harmonic transition-state theory on optB88-vdW//rev-vdW-DF2 gives breakdown of CH2C already adsorbed on Al-terminated RuAl(100) into CH2* and adsorbed C (remark: the same calculation in rev-vdW-DF2 missed its lab check on barriers) a decadic logarithm of the forward rate coefficient in s⁻¹ at 200 °C of -3.6, a decadic logarithm of the forward rate coefficient in s⁻¹ at 300 °C of -0.7, a decadic logarithm of the forward rate coefficient in s⁻¹ at 400 °C of 1.3 and a log10 of the reverse rate constant in s⁻¹ at 300 °C, per site at unit coverages of 2.3.
r2SCAN with a full core hole gives an O atom (neighbours Ga at 1.95 Å (which has 5 O), In at 2.05 Å (5 O), In at 2.15 Å (6 O), In at 2.35 Å (4 O); 2.9 Å from the defect) at an O vacancy (charge 0; the missing O was bonded to 3 In and 1 Zn; nearest metals Zn at 1.6 Å, In at 1.9 Å, In at 2.5 Å, In at 2.9 Å and In at 3.1 Å) in amorphous indium gallium zinc oxide with an atomic ratio of In:Ga:Zn = 3:1:2 (1 eV line broadening, absolute energy scale set by the measured peak of ZnO) (remark: such values missed their lab check; a learned potential made the glass; it may ionize in a larger cell) an oxygen K-edge photoabsorption onset (defined by σ reaching 0.25 Mb) of 531.90 eV, an E_centroid (O K-edge XAS, 528–548 eV) of 538.56 eV, an energy position of peak 1 of 4 in the O K-edge X-ray absorption near-edge structure of 534.0 eV, an O K-edge XAS peak position (peak 2 of 4) of 536.3 eV, an energy of the 3rd of 4 absorption maxima at the oxygen K edge of 539.5 eV and a photon energy of the 4th of 4 absorption maxima at the oxygen K edge of 543.8 eV.
rev-vdW-DF2 on r2SCAN+rVV10 geometries gives one H2O molecule in Y2O3 (amorphous) (lowest-energy site in one cell, centered 2.45 Å from the nearest atom of the pristine glass, shortest contact H–O 1.54 Å) (remark: not checked against measurements; a learned potential made the glass; for the intact gas, which may also react with the glass) a solution energy E_sol (gas-phase reference, negative = bound) of -1.05 eV.
HSE gives missing oxygen atom in amorphous In-Ga-Zn oxide with In, Ga and Zn in the atomic ratio 5:1:3 (168-atom model no. 4) (remark: a learned potential made the glass; not checked against measurements; the RPA puts such levels lower in energy; corrected for the glass's own relaxation) an energy separation E_C − E_T for the +2/0 transition between the lowest-energy sites of the two charge states of -0.48 eV.
B2GP-PLYP-D3(BJ)//ωB97X-D3(BJ) predicts that the gas-phase dissociative ionization e⁻ + GeH(OMe) → Ge(OMe) + H⁺ + 2 e⁻ (remark: not checked against measurements) has a 0 K thermochemical limit for the reaction of 16.40 eV.
transition-state theory with Eckart tunneling on PW6B95-D3(BJ)//ωB97X-D3(BJ) gives the gas-phase protolysis NiCp2 + N2H4 → Ni(NH2NH)Cp + CpH (remark: the same calculation in ωB97M-V missed its lab check on rates; needs a change of spin, so may be far slower) a decadic logarithm of the infinite-pressure rate coefficient in cm³ s⁻¹ molecule⁻¹ for the triplet route at 100 °C of -33.2, a decadic logarithm of the infinite-pressure rate coefficient in cm³ s⁻¹ molecule⁻¹ for the triplet route at 200 °C of -29.0, a decadic logarithm of the infinite-pressure rate coefficient in cm³ s⁻¹ molecule⁻¹ for the triplet route at 300 °C of -26.3 and a decadic logarithm of the infinite-pressure rate coefficient in cm³ s⁻¹ molecule⁻¹ for the triplet route at 400 °C of -24.3.
LDA + Landauer transport gives Mn substituting for Ni at the Σ3 (111)[1-10] symmetric tilt grain boundary in CsCl-type NiAl (1.76 solute atoms per nm²) (remark: the same calculation in r2SCAN missed its lab check on pure metals' clean boundaries; what a magnetic solute adds depends strongly on the functional; may not be converged) an increase in resistance-area product over the clean boundary of 0.279 fΩ m², a specific resistance (resistance × area) of 0.956 fΩ m², a mean reflection coefficient for electrons of 50.9 % and a Landauer conductance per unit area of 0.5326 ×10¹⁵ S/m².
HSE06 on r2SCAN geometries predicts that a Ga atom (bonded to 4 O; 3.99 Å from the defect) at an O vacancy holding two H (charge 0; as two H on metals; the missing O was bonded to 2 Ga and 1 Zn; nearest metals Ga at 1.7 Å, Zn at 1.9 Å, Ga at 2.9 Å, Zn at 3.4 Å and Zn at 3.6 Å) in amorphous Ga-Zn mixed oxide with a molar Ga-to-Zn ratio of 1:5 (remark: such values missed their lab check; a learned potential made the glass; includes a lasting rearrangement of the glass) has a ⁷¹Ga quadrupole coupling C_Q (eQV_zz/h) of 21.8 MHz.